Within PBEsol ΔSCF on r2SCAN geometries, an Al-for-Zn substitution in zinc-blende ZnS (charge +1, atom: S with 1 Al at 2.27 Å and 3 Zn at 2.40 Å, 2.3 Å from the defect) (remark: such values missed their lab check, which had only other elements) is found to have a ΔEB(S 2p) relative to the perfect crystal of 0.71 eV.